Q: What does DFT (r2SCAN) give for CaMn2Al10 (space group Cmcm)?
A: The electronic DOS at the Fermi energy is 0.39 per eV per atom.

Q: What does DFT (r2SCAN) give for Cu7Zn4Ge (space group P-1)?
A: The electronic DOS at the Fermi energy is 0.24 per eV per atom.

Q: What does r2SCAN+rVV10 give for K4Ce3InSe8 (space group R-3m)?
A: The electronic DOS at the Fermi energy is 0.36 per eV per atom.

Q: What does DFT (r2SCAN) give for ThRh2Si2 (space group I4/mmm)?
A: The electronic DOS at the Fermi energy is 0.54 per eV per atom.

Q: What does DFT (r2SCAN) give for Ca3AgGa3 (space group C2/m)?
A: The electronic DOS at the Fermi energy is 0.70 per eV per atom.

Task: estimate the r2SCAN+rVV10 result for Ta2PtSe6 (space group C2/m).
Answer: electronic DOS at the Fermi energy 0.15 per eV per atom

Q: What does DFT (r2SCAN) give for FeRhS4 (space group P21/c)?
A: The electronic DOS at the Fermi energy is 0.46 per eV per atom.

Task: estimate the DFT (r2SCAN) result for LaScMgZn (space group P4mm).
Answer: electronic DOS at the Fermi energy 0.88 per eV per atom

Task: estimate the DFT (r2SCAN) result for Y6ZnSe5 (space group C2/m).
Answer: electronic DOS at the Fermi energy 0.32 per eV per atom

Q: What does DFT (r2SCAN) give for Ir2HfAl (space group I4/mmm)?
A: The electronic DOS at the Fermi energy is 0.18 per eV per atom.

Q: What does DFT (r2SCAN) give for TiAuGa2 (space group Cmcm)?
A: The electronic DOS at the Fermi energy is 0.25 per eV per atom.

Task: estimate the DFT (r2SCAN) result for Sc6Co2Zn (space group Immm).
Answer: electronic DOS at the Fermi energy 1.05 per eV per atom

Task: estimate the DFT (r2SCAN) result for Hf2VAl3 (space group R-3m).
Answer: electronic DOS at the Fermi energy 0.26 per eV per atom

Q: What does DFT (r2SCAN) give for Mn3Ni3Sn2 (space group R3m)?
A: The electronic DOS at the Fermi energy is 0.46 per eV per atom.

Q: What does DFT (r2SCAN) give for AcRuIrGe2 (space group I-4m2)?
A: The electronic DOS at the Fermi energy is 0.44 per eV per atom.

Q: What does DFT (r2SCAN) give for Eu2PdSi3 (space group P6/mmm)?
A: The electronic DOS at the Fermi energy is 0.75 per eV per atom.